First-principles data

PBEsol+DMFT predicts that MgSc2Ru in P4/mmm has a largest local d moment surviving at long times in the paramagnet of 0.021 Bohr magnetons, a maximum short-time (τ = 0) d-shell moment of 1.438 Bohr magnetons and an effective mass enhancement of 1.025.

PBEsol+DMFT gives MnCuYGe2 in I-4m2, #119 a largest local d moment surviving at long times in the paramagnet of 2.883 Bohr magnetons and a maximum short-time (τ = 0) d-shell moment of 3.175 Bohr magnetons.

PBEsol+DMFT predicts that V2Ta4N3 in C2/m, #12 has a largest local d moment surviving at long times in the paramagnet of 0.263 Bohr magnetons, a maximum short-time (τ = 0) d-shell moment of 1.829 Bohr magnetons and an effective mass enhancement of 1.249.

PBEsol+DMFT gives W3Mo in P2/m, #10 a largest local d moment surviving at long times in the paramagnet of 0.000 Bohr magnetons, a maximum short-time (τ = 0) d-shell moment of 1.723 Bohr magnetons and an effective mass enhancement of 1.026.

PBEsol+DMFT predicts that Ir2Nb2La in Fmmm, #69 has a largest local d moment surviving at long times in the paramagnet of 0.073 Bohr magnetons, a maximum short-time (τ = 0) d-shell moment of 1.723 Bohr magnetons and an effective mass enhancement of 1.050.

PBEsol+DMFT gives GaMn in P213, #198 (at 5 GPa) a largest local d moment surviving at long times in the paramagnet of 2.669 Bohr magnetons and a maximum short-time (τ = 0) d-shell moment of 3.072 Bohr magnetons.

PBEsol+DMFT gives L12-ordered PtFe3 (-3% biaxial strain in the (111) plane) a largest local d moment surviving at long times in the paramagnet of 2.178 Bohr magnetons and a maximum short-time (τ = 0) d-shell moment of 2.590 Bohr magnetons.

PBEsol+DMFT gives MnNaCsTe2 in I-4m2, #119 a largest local d moment surviving at long times in the paramagnet of 4.860 Bohr magnetons and a maximum short-time (τ = 0) d-shell moment of 4.875 Bohr magnetons.

PBEsol+DMFT gives Mo4ZrHf in F-43m, #216 a largest local d moment surviving at long times in the paramagnet of 0.045 Bohr magnetons, a maximum short-time (τ = 0) d-shell moment of 1.770 Bohr magnetons and an effective mass enhancement of 1.069.

PBEsol+DMFT predicts that Ni10PtFe in C2/m, #12 has a largest local d moment surviving at long times in the paramagnet of 2.767 Bohr magnetons and a maximum short-time (τ = 0) d-shell moment of 2.932 Bohr magnetons.

PBEsol+DMFT gives RhAsTe in Pmn21, #31 a largest local d moment surviving at long times in the paramagnet of 0.000 Bohr magnetons, a maximum short-time (τ = 0) d-shell moment of 1.160 Bohr magnetons and an effective mass enhancement of 1.042.

PBEsol+DMFT predicts that Zn3NbTi2 in P4/mmm, #123 has a largest local d moment surviving at long times in the paramagnet of 0.480 Bohr magnetons, a maximum short-time (τ = 0) d-shell moment of 1.766 Bohr magnetons and an effective mass enhancement of 1.431.

PBEsol+DMFT gives Ni2PtCoFe2 in P4mm, #99 (-2.4% biaxial strain in the (110) plane) a largest local d moment surviving at long times in the paramagnet of 2.454 Bohr magnetons and a maximum short-time (τ = 0) d-shell moment of 2.718 Bohr magnetons.

PBEsol+DMFT predicts that Pd3Co in P4/mmm, #123 (+2% biaxial strain in the (001) plane) has a largest local d moment surviving at long times in the paramagnet of 1.896 Bohr magnetons and a maximum short-time (τ = 0) d-shell moment of 2.024 Bohr magnetons.

PBEsol+DMFT gives Hf3TiCN3 in Amm2 a largest local d moment surviving at long times in the paramagnet of 0.123 Bohr magnetons, a maximum short-time (τ = 0) d-shell moment of 1.453 Bohr magnetons and an effective mass enhancement of 1.107.

PBEsol+DMFT gives Rh3PtGa2 in P-3m1 (on the lattice of Rh3NiGa2) a largest local d moment surviving at long times in the paramagnet of 0.077 Bohr magnetons, a maximum short-time (τ = 0) d-shell moment of 1.216 Bohr magnetons and an effective mass enhancement of 1.119.